Calculated properties

Calculations on Mg4NiRh in Cmmm, No. 65 ((010) plane strained biaxially by -3%, remaining dimensions unchanged) with PET-OMat-S (machine-learned potential) yield a strain-induced change in total energy of 15.20 meV per atom and an average in-plane normal stress (+ tensile, − compressive) of -5.190 GPa.
With PET-OMAD-S (machine-learned potential), we obtain for fluorite-type PtSn2 ((111) plane strained biaxially by +2%, remaining dimensions unchanged) a strain-induced change in total energy of 9.610 meV per atom and an average in-plane normal stress (+ tensile, − compressive) of 3.240 GPa.